Simulation summary

Se substituting for As in Ba2MgAs2 (space group Ibam) (1 in 12) was studied in HSE06, where its calculated widest gap near the Fermi level equals 1.291 eV and its calculated gap between filled and empty levels equals 0.000 eV. Within HSE06, Se substituting for Te in Fr2CdTe2 (space group Ibam) (1 in 12) is found to have a calculated widest gap near the Fermi level of 2.354 eV and a calculated gap between filled and empty levels of 2.354 eV.